DFT results

PET-OMat-S (machine-learned potential) run on Pt3Cd4 (C2/m) (remark: without LO-TO splitting) finished: highest phonon wavenumber at q = 0 (without LO–TO splitting) = 173 cm⁻¹
MACE-MPA-0 (machine-learned potential) run on Hf8O13 (R-3) (remark: without LO-TO splitting) finished: highest phonon wavenumber at q = 0 (without LO–TO splitting) = 598 cm⁻¹
PBE+D3(BJ) run on 1T-SnSe2 (P-3m1), +1.5% shear strain between [1-100] and [11-20] (remark: without LO-TO splitting) finished: highest phonon wavenumber at q = 0 (without LO–TO splitting) = 240 cm⁻¹
DFT-PBEsol run on GeSi7 (P-43m), -2.25% biaxial strain in the (001) plane (remark: without LO-TO splitting) finished: highest phonon wavenumber at q = 0 (without LO–TO splitting) = 515 cm⁻¹
DFT-PBE run on TaCuAl2 (I4/mmm) (remark: without LO-TO splitting) finished: highest phonon wavenumber at q = 0 (without LO–TO splitting) = 334 cm⁻¹
DFT-PBE run on Li2CdPb (Fm-3m) (remark: without LO-TO splitting) finished: highest phonon wavenumber at q = 0 (without LO–TO splitting) = 291 cm⁻¹
PET-MAD-S 1.6+D3(BJ) (machine-learned potential) run on Li2CuSb (F-43m) (remark: without LO-TO splitting) finished: highest phonon wavenumber at q = 0 (without LO–TO splitting) = 368 cm⁻¹
MACE-MPA-0 (machine-learned potential) run on half-Heusler NbRuSb (F-43m) (remark: without LO-TO splitting) finished: highest phonon wavenumber at q = 0 (without LO–TO splitting) = 230 cm⁻¹
DFT (LDA) run on GeSiS4 (P-4m2) (remark: without LO-TO splitting) finished: highest phonon wavenumber at q = 0 (without LO–TO splitting) = 614 cm⁻¹
MS2 run on rock-salt HfN (Fm-3m) (remark: without LO-TO splitting) finished: highest phonon wavenumber at q = 0 (without LO–TO splitting) = 517 cm⁻¹
revPBE run on PbSn3O8 (Cmmm) (remark: without LO-TO splitting) finished: highest phonon wavenumber at q = 0 (without LO–TO splitting) = 653 cm⁻¹
DFT (LDA) run on YScAl2N4 (P2/m), -0.5% biaxial strain in the (001) plane (remark: without LO-TO splitting) finished: highest phonon wavenumber at q = 0 (without LO–TO splitting) = 699 cm⁻¹
DFT-PBE run on alpha-Ti (remark: without LO-TO splitting) finished: highest phonon wavenumber at q = 0 (without LO–TO splitting) = 179 cm⁻¹
DFT-PBE run on Pb3Ge5 (Pm) (remark: without LO-TO splitting) finished: highest phonon wavenumber at q = 0 (without LO–TO splitting) = 233 cm⁻¹
MACE-MPA-0 (machine-learned potential) run on LuAlO3 (R32) (remark: without LO-TO splitting) finished: highest phonon wavenumber at q = 0 (without LO–TO splitting) = 667 cm⁻¹
DFT (LDA) run on RbCdSb (P4/nmm), -1.2% biaxial strain in the (001) plane (remark: without LO-TO splitting) finished: highest phonon wavenumber at q = 0 (without LO–TO splitting) = 154 cm⁻¹